First-principles data

Crystal; Case; Functional; Remark; Log10 of the rate of crossing the barrier in s⁻¹ (from the gas at 1 Torr, per free site, 25 °C); Log10 of the rate of crossing the barrier in s⁻¹ (from the gas at 1 Torr, per free site, 250 °C); Log10 of the rate of crossing the barrier in s⁻¹ (from the gas at 1 Torr, per free site, 600 °C)
SiO2(101) (α-cristobalite, 4.9 Cl/nm²); "etch step (*O)2SiCl2 + Cl2(g) → (*O)SiCl3 + *OCl (Cl2 breaking the Si-O back bond; once the site has reacted with 1 HCl), 1.63 nm² supercell"; transition-state theory on RPBE//r2SCAN+rVV10; "r2SCAN+rVV10 missed its lab check on barriers; a lower path may exist"; -47.4; -26.2; -14.8